Simulation summary

## the reactant complex of the gas-phase ligand exchange RhCl(CO)2 + GeH4 → RhH(CO)2 + GeH3Cl, singlet
ωB97M-V//ωB97X-D3(BJ) results
remark: not checked against measurements
ΔH_298 with respect to the isolated reactants: -75.0 kJ/mol

## interstitial H near the interface of HfSiO4 on Si(001), 0.2 Å into the amorphous HfSiO4 from interface 1, the upper (001) face of Si against HfSiO4, bonded to 1 Si at charge +1, bonded to 1 Si at charge -1
HISS results
remark: one site in one model; one charge is only metastable; not converged with the cell's size; its depth differs with its charge; the same calculation in HSE06 missed its lab check
ε(+1/-1) − E_VBM, Si: 1.52 eV